Calculations on an isolated slab with 6 metal-atom layers built from bulk P21/c ZrO2 in the (100) orientation (clean film held at +1.5% biaxial lattice strain) with r²SCAN+rVV10 (remark: not checked against measurements) yield an in-plane stress along the cell's 5.31 Å edge (of the equally strained bulk crystal, positive if tensile) of 6.24 GPa, an in-plane stress perpendicular to the cell's 5.31 Å edge (of the equally strained bulk crystal, positive if tensile) of 4.78 GPa, an in-plane shear stress magnitude along the cell's 5.31 Å edge (of the equally strained bulk crystal) of 0.01 GPa, a surface stress along the cell's 5.31 Å edge (positive if tensile) of -0.04 N/m, a surface stress perpendicular to the cell's 5.31 Å edge (positive if tensile) of -0.34 N/m and a magnitude of the shear surface stress along the cell's 5.31 Å edge of 0.00 N/m.